Mg5Se2Te3 in C2/m, substitutional manganese impurity at the magnesium site (Mn_{Mg}) (site 3 of 3), substitution level 1/15 / WC / calculated largest eigenvalue gap in the neighborhood of the Fermi level: 0.458 eV / calculated occupied-unoccupied gap: 0.458 eV
GaAl4As5 in Cm, substitutional cadmium impurity at the aluminum site (Cd_{Al}) (site 1 of 4), 12.5% Cd substitution / r2SCAN / calculated largest eigenvalue gap in the neighborhood of the Fermi level: 1.579 eV / calculated occupied-unoccupied gap: 0.000 eV
In2SeS, 2D form / HSEsol / calculated largest eigenvalue gap in the neighborhood of the Fermi level: 2.210 eV / calculated occupied-unoccupied gap: 2.210 eV
SnSi3O8 in Immm, neutral oxygen vacancy (V_{O}) (site 2 of 3), periodic cell with 36 atoms / PBE0@PBE / calculated largest eigenvalue gap in the neighborhood of the Fermi level: 5.076 eV / calculated occupied-unoccupied gap: 5.076 eV
Ti2Pt2GeSi in R3m, neutral platinum vacancy (V_{Pt}) (next to 3 Ge, 1 Si and 4 Ti), periodic cell with 24 atoms / PBEsol / calculated largest eigenvalue gap in the neighborhood of the Fermi level: 0.735 eV / calculated occupied-unoccupied gap: 0.735 eV
SnSiO4 in P-421m, substitutional nitrogen impurity at the oxygen site (N_{O}) (4-fold site), 6.25% N substitution / HSE06@PBE / calculated largest eigenvalue gap in the neighborhood of the Fermi level: 1.785 eV / calculated occupied-unoccupied gap: 1.760 eV / M_tot per cell: 1 Bohr magnetons / highest spin moment of any atom: 0.255 Bohr magnetons
SnSi4C5 in R3m / PBE0 / calculated largest eigenvalue gap in the neighborhood of the Fermi level: 2.565 eV / calculated occupied-unoccupied gap: 2.565 eV
InGaAl2N4 in Cm / r2SCAN / calculated largest eigenvalue gap in the neighborhood of the Fermi level: 2.174 eV / calculated occupied-unoccupied gap: 2.174 eV